Computed values

[WC] Ta3Nb3As2P4 [Cm] (remark: doubtful: it includes the strain energy of another functional's geometry): enthalpy of formation = -0.92 eV/atom
[PET-MAD-S 1.6 (machine-learned potential)] TiMgB₄ [Immm, orthorhombic]: enthalpy of formation = -0.62 eV/atom
[DFT (LDA)] ordered In₀.₄Ga₀.₆P₀.₄As₀.₆ [Imm2, orthorhombic] (remark: doubtful: it includes the strain energy of another functional's geometry): enthalpy of formation = -0.28 eV/atom
[MACE-MPA-0 (machine-learned potential)] Sb4SeS5, sheet: enthalpy of formation = -0.24 eV/atom
[MACE-MPA-0 (machine-learned potential)] GaInScN₃ [P3m1, trigonal]: enthalpy of formation = -0.55 eV/atom
[DFT-PBE] YAl3N4 [C2/m]: enthalpy of formation = -1.14 eV/atom
[DFT-r2SCAN] PbSn₃Cs₄Br₁₂ [Im3̄m, cubic]: enthalpy of formation = -1.50 eV/atom
[DFT-r2SCAN] TaVSr₂O₆ [P4/mmm, tetragonal] (remark: doubtful: it includes the strain energy of another functional's geometry): enthalpy of formation = -3.22 eV/atom
[PET-OMAD-S+D3(BJ) (machine-learned potential)] InBiSe₃ [R3m, rhombohedral]: enthalpy of formation = -0.43 eV/atom
[DFT-PBE] CoSe [P6₃/mmc, hexagonal] (remark: doubtful: it includes the strain energy of another functional's geometry): enthalpy of formation = -0.12 eV/atom [experiment: formation enthalpy -14.6 kcal/mol (298 K)]
[DFT (LDA)] Fe₇MnNb₂Ti₂ [P3m1, trigonal]: enthalpy of formation = -0.36 eV/atom
[vdW-DF-C09] Nb₂CN [P3m1, trigonal] (remark: doubtful: it includes the strain energy of another functional's geometry): enthalpy of formation = -0.53 eV/atom
[DFT-PBE] ordered Lu₃Al₀.₅Ga₀.₅O₆ [R3̄, rhombohedral] (remark: doubtful: it includes the strain energy of another functional's geometry): enthalpy of formation = -3.25 eV/atom
[vdW-DF] PbFBr [P4/nmm, tetragonal], ultrathin sheet, thickness 1 layer: enthalpy of formation = -1.90 eV/atom
[DFT-PBE] ZrTi3 [Imm2]: enthalpy of formation = 0.05 eV/atom
[PBE+D3(BJ)] HgSiCSe [R3m, rhombohedral]: enthalpy of formation = 0.68 eV/atom